First-principles data

| Formula | Symmetry | Method | Largest atomic spin magnetic moment [μ_B] |
|---|---|---|---|
| cobalt(II) metaphosphate | P42/mnm | GGA-PBEsol | 2.513 |
| YCo4Sb2 | P42/mnm | GGA-PBE | 1.040 |